First-principles data

InGaZnO4 quenched into the amorphous state at 270 K ps⁻¹, In atom (neighbours O at 1.98, 2.06, 2.10 and 2.12 Å; nearest metal Ga at 2.95 Å; 2.35 Å from the defect) at an O vacancy (charge +2; the missing O was bonded to 1 In, 1 Ga and 1 Zn; nearest metals Zn at 2.0 Å, In at 2.3 Å, Ga at 2.5 Å, Zn at 3.1 Å and In at 3.3 Å)
functional: HSE06 ΔSCF on r2SCAN geometries
remark: not checked against measurements; a learned potential made the glass; without the cell's charged background, about 0.2 eV higher per unit of positive charge
indium 3d core-level binding energy minus its mean value in the film without defects: 0.76 eV